{"formula": "the second transition state in the aqueous cleavage of the Si-N bond of Si(NHSiH3)2(OH)-NHSiH3 (a cluster model of silicon nitride) by acid hydrolysis with H3O⁺", "case": "3 further explicit waters, etchant at 1 mol/L, associative path; at this point: Si-N breaks", "xc": "ωB97M-V/SMD//B3LYP-D4", "Wiberg bond order between the central Si and the leaving N": 0.16, "intrinsic atomic orbital (IAO) charge on the Si center [e]": 1.82, "IAO charge q(N) of the leaving atom [e]": -0.98}